Computed values

According to r²SCAN, substitutional aluminum on the tin site (Al_Sn) (site 1 of 2) in MgPbS3Sn [#156] (on 1 of 8 sublattice sites) has a substitution energy of -0.85 eV. At the PBEsol level, substitutional nickel on the zinc site (Ni_Zn) (5-fold site) in Ca3Cu3Zn8 [#12] (on 1 of 16 sublattice sites) shows a substitution energy of 0.28 eV.